Computed values

HSE06 + SOC run on SnPb₃Te₄ (#123), holes finished: Seebeck coefficient at 300 K and a carrier concentration of 1e+18 cm⁻³ = 56 μV/K, Seebeck coefficient at 300 K and a carrier concentration of 1e+19 cm⁻³ = 109 μV/K, Seebeck coefficient at 300 K and a carrier concentration of 1e+20 cm⁻³ = 82 μV/K, Seebeck coefficient at 300 K and a carrier concentration of 1e+21 cm⁻³ = 38 μV/K
r2SCAN + SOC run on Ba₃P₂S₈ (#164), conduction electrons finished: Seebeck coefficient at 300 K and a carrier concentration of 1e+18 cm⁻³ = -407 μV/K, Seebeck coefficient at 300 K and a carrier concentration of 1e+19 cm⁻³ = -218 μV/K, Seebeck coefficient at 300 K and a carrier concentration of 1e+20 cm⁻³ = -87 μV/K, Seebeck coefficient at 300 K and a carrier concentration of 1e+21 cm⁻³ = -19 μV/K
r2SCAN + SOC run on NbBiBa₂O₆ (#148), conduction electrons finished: Seebeck coefficient at 300 K and a carrier concentration of 1e+18 cm⁻³ = -508 μV/K, Seebeck coefficient at 300 K and a carrier concentration of 1e+19 cm⁻³ = -312 μV/K, Seebeck coefficient at 300 K and a carrier concentration of 1e+20 cm⁻³ = -138 μV/K, Seebeck coefficient at 300 K and a carrier concentration of 1e+21 cm⁻³ = -46 μV/K
HSE06 + SOC run on 2H-WSe₂ (#194), conduction electrons finished: Seebeck coefficient at 300 K and a carrier concentration of 1e+18 cm⁻³ = -553 μV/K, Seebeck coefficient at 300 K and a carrier concentration of 1e+19 cm⁻³ = -356 μV/K, Seebeck coefficient at 300 K and a carrier concentration of 1e+20 cm⁻³ = -171 μV/K, Seebeck coefficient at 300 K and a carrier concentration of 1e+21 cm⁻³ = -58 μV/K
HSE06 + SOC run on Sc₂Se₃O₉ (#176), holes (remark: The holes are so heavy that they may hop rather than move in bands, which the calculation assumes) finished: Seebeck coefficient at 300 K and a carrier concentration of 1e+18 cm⁻³ = 774 μV/K, Seebeck coefficient at 300 K and a carrier concentration of 1e+19 cm⁻³ = 575 μV/K, Seebeck coefficient at 300 K and a carrier concentration of 1e+20 cm⁻³ = 376 μV/K, Seebeck coefficient at 300 K and a carrier concentration of 1e+21 cm⁻³ = 173 μV/K
HSE06 + SOC run on γ-TeO₂, holes finished: Seebeck coefficient at 300 K and a carrier concentration of 1e+18 cm⁻³ = 685 μV/K, Seebeck coefficient at 300 K and a carrier concentration of 1e+19 cm⁻³ = 487 μV/K, Seebeck coefficient at 300 K and a carrier concentration of 1e+20 cm⁻³ = 289 μV/K, Seebeck coefficient at 300 K and a carrier concentration of 1e+21 cm⁻³ = 107 μV/K
r2SCAN + SOC run on GaCuOS (#14), conduction electrons (remark: The undoped crystal's own electrons and holes change the coefficient by 10 μV/K or more up to 10¹⁸ per cm³ at 600 K and up to 10¹⁹ at 900 K, and the second set's often at heavier doping and lower temperature too. Those values hang on the gap, and on giving electrons and holes the same relaxation time. r2SCAN usually makes a gap too narrow. HSE06 gives these bands a gap of 1.33 eV) finished: Seebeck coefficient at 300 K and a carrier concentration of 1e+18 cm⁻³ = -275 μV/K, Seebeck coefficient at 300 K and a carrier concentration of 1e+19 cm⁻³ = -111 μV/K, Seebeck coefficient at 300 K and a carrier concentration of 1e+20 cm⁻³ = -33 μV/K
HSE06 + SOC run on SrBaF₄ (#141), holes (remark: The holes are so heavy that they may hop rather than move in bands, which the calculation assumes) finished: Seebeck coefficient at 300 K and a carrier concentration of 1e+18 cm⁻³ = 822 μV/K, Seebeck coefficient at 300 K and a carrier concentration of 1e+19 cm⁻³ = 624 μV/K, Seebeck coefficient at 300 K and a carrier concentration of 1e+20 cm⁻³ = 426 μV/K, Seebeck coefficient at 300 K and a carrier concentration of 1e+21 cm⁻³ = 228 μV/K